{"formula": "Mo₂Nb₂SrK₃O₁₂", "sg": "Fdd2", "xc": "r²SCAN", "net magnetization [μ_B/atom]": 0.00}
{"formula": "Nb₃C", "sg": "Pmn2₁", "xc": "r²SCAN", "mean atomic volume [Å³/atom]": 15.1}